DFT results

Zn6AuPd5 (Cmmm, No. 65) by r²SCAN → calculated bandgap energy 0.00 eV
PbBa4O5 (I4, No. 79) by r2SCAN + SOC → valence-band spin splitting 0.00 meV, spin splitting ΔCB 0.00 meV, conduction band spin splitting parameter αc 0.10 eV Å
LaBaI4 (C2/c, No. 15) by r2SCAN+rVV10 → elastic constant C46 -0.7 GPa
CrCdCs2S4 (Fddd, No. 70) by HSE06 → calculated lowest direct bandgap 2.38 eV
Ti3CrS6 (P-31c, No. 163) by r²SCAN → mean net atomic charge of Cr from Bader analysis 1.30 e, mean net atomic charge of Ti from Bader analysis 1.75 e, mean net atomic charge of S from Bader analysis -1.09 e
PtAgNaF6 (P-31c, No. 163) by r²SCAN → distance to the convex hull 10 meV atom⁻¹, E_coh 3.52 eV per atom, crystal density 5.53 g/cm³, ΔHf (incl. SOC) -1.883 eV per atom
BaScBi2 (C2/m) by r2SCAN+rVV10 → average volume per atom 35.7 A^3/atom
PbH2F4 (Fddd, No. 70) by r2SCAN + SOC → valence-band spin splitting 0.00 meV, VB spin-splitting coefficient α 0.00 eV Å, spin splitting ΔCB 0.00 meV, conduction band spin splitting parameter αc 0.00 eV Å
AlPtPdY (P-6m2, No. 187) by r²SCAN → mean net atomic charge of Y from Bader analysis 1.80 e, mean net atomic charge of Pd from Bader analysis -1.35 e, mean net atomic charge of Pt from Bader analysis -2.16 e, mean net atomic charge of Al from Bader analysis 1.71 e
Mo2Ir3B5 (Imm2) by r²SCAN → average volume per atom 10.6 A^3/atom
Pd3TaTi4 (Pmmm, No. 47) by r²SCAN → average Bader volume of Ti 10.9 Å³, average Bader volume of Ta 22.0 Å³, average Bader volume of Pd 20.8 Å³
Gd2Rh5B4 (Fmmm) by r²SCAN → total magnetic moment per atom 1.33 Bohr magnetons per atom
Au6Rb3CsS5 (P31m, No. 157) by r2SCAN+rVV10 → cesium 5p occupation number per atom 6.0, occupied Cs 5p band centre relative to the VBM -7.86 eV, rubidium 4p occupation number per atom 6.0, occupied Rb 4p band centre relative to the VBM -10.67 eV, gold 5d occupation number per atom 9.6, occupied Au 5d band centre relative to the VBM -3.11 eV
Pd2BaSbP (I4/mmm, No. 139) by r²SCAN → antimony 5p occupation number per atom 3.8, DOS-weighted average of E − EF over occupied Sb 5p states -2.89 eV, phosphorus 3p occupation number per atom 3.8, DOS-weighted average of E − EF over occupied P 3p states -3.35 eV
Mn8Ta3Sc (Cm, No. 8) by r²SCAN → magnetisation μ0M 0.36 T, DOS spin polarization at EF 36 %
VTaP (P-62m, No. 189) by r²SCAN → bare conduction-electron plasma energy Ep 2.16 eV, lowest bare plasma energy over all polarisations 1.99 eV, lowest volume plasmon energy Ep 22.27 eV, solar energy absorption of an opaque layer 40 %, visible light transmittance of a 10 nm film 13 %, spectral width of the hyperbolic regime 0.00 eV